tetragonal Cd<sub>5</sub>OS<sub>4</sub> (space group I-4m2), vacancy on the Cd sublattice, site 4e at 0 0 0.22 by r2SCAN with HSE06 band edges (remark: further charges may be stable) => unpaired electrons (charge -1) 1
Ag3GeF7 (space group Cm) by GW (G0W0 from r2SCAN) => calculated band gap 3.84 eV
monoclinic Ni<sub>2</sub>Rh<sub>3</sub>Pt (space group C2/m) by r2SCAN+SOC => orbital moments (spins along [−0.17 0 1], Pt) 0.096 μB, orbital moments (spins along b, Pt) 0.089 μB
ZnO (space group P3m1) by DFT (r2SCAN) => rms displacement along one axis at 0 K (Zn) 0.043 Å, rms displacement along one axis at 0 K (O) 0.054 Å
triclinic Rb<sub>2</sub>Fe<sub>2</sub>Br<sub>7</sub> (space group P1) by hybrid DFT (HSE06) => sizes of the largest moments within atomic spheres (Fe) 3.92 μB, sizes of the largest moments within atomic spheres (Br) 0.15 μB
non-crystalline Se-Sb-S-Ge (20 at.% Sb, 17 at.% S and 5 at.% Ge, balance Se) by DFT (r2SCAN) => static dielectric constant 13.087
orthorhombic SnSbO<sub>4</sub> (space group Cmmm), at 300 K by DFT (r2SCAN) => four phonon percent of heat carrying phonons scattering 8, tunnelling percent of conductivity 8
Fe4Ni15Ir (space group P4/mmm) by r2SCAN+SOC => orbital moments (spins along c, Ir) 0.181 μB, orbital moments (spins along [110], Ir) 0.219 μB